Crystal, System, Theory, Remark, Stable charge state at the VBM of In0.5Ga0.5As [e], Stable defect charge state at E_F = E_C of In0.5Ga0.5As [e]
"As dangling bond (backed by one As, one Ga and one In) with added Cl near the interface of Al2O3 on As-terminated In0.5Ga0.5As(001)", "0.9 Å inside the In0.5Ga0.5As from interface 1, where its top As-terminated (001) surface meets Al2O3", HSE06, one site in one model; shallow levels aren't counted; a lower structure may be missing; the passivant doesn't stay bonded at the defect; the defect moves or rebonds away from this site, -1, -2